{"compound": "orthorhombic GaAuSTe", "space_group": "Aem2", "method": "PBEsol", "density of states within about 0.4 eV of the Fermi energy [states/eV per atom]": 0.130}
{"compound": "HfNb3S8", "space_group": "P4/mmm", "system": "at 5 GPa", "method": "PBEsol", "remark": "doubtful", "density of states within about 0.4 eV of the Fermi energy [states/eV per atom]": 0.980}
{"compound": "tetragonal VLiF₄", "space_group": "I4₁md", "system": "+3.6% (100) biaxial strain, out-of-plane dimension fixed", "method": "PBEsol", "remark": "doubtful", "density of states within about 0.4 eV of the Fermi energy [states/eV per atom]": 0.506, "spin polarization ratio near the Fermi energy [%]": 100}
{"compound": "orthorhombic GaAlAg₂Se₄", "space_group": "Aem2", "method": "PBE+D3(BJ)", "remark": "doubtful", "density of states within about 0.4 eV of the Fermi energy [states/eV per atom]": 0.031}
{"compound": "orthorhombic WNbS₃Te", "space_group": "Pmm2", "system": "+0.8% [001] uniaxial strain", "method": "PBE+D3(BJ)", "density of states within about 0.4 eV of the Fermi energy [states/eV per atom]": 0.461, "energy relative to the unstrained structure [meV/atom]": 0.691, "uniaxial normal stress (compression negative) [GPa]": 0.783}
{"compound": "hexagonal WFeN₂", "space_group": "P6̄m2", "method": "PBEsol", "density of states within about 0.4 eV of the Fermi energy [states/eV per atom]": 0.555, "maximum local spin moment [μ_B]": 2.394}
{"compound": "trigonal AlZrHfN₃", "space_group": "P3m1", "system": "keeping the HfZrCrN₃ lattice", "method": "r2SCAN+rVV10", "density of states within about 0.4 eV of the Fermi energy [states/eV per atom]": 0.181}
{"compound": "orthorhombic PtRuPd₂Si₈", "space_group": "Pmm2", "method": "PBE", "density of states within about 0.4 eV of the Fermi energy [states/eV per atom]": 0.233}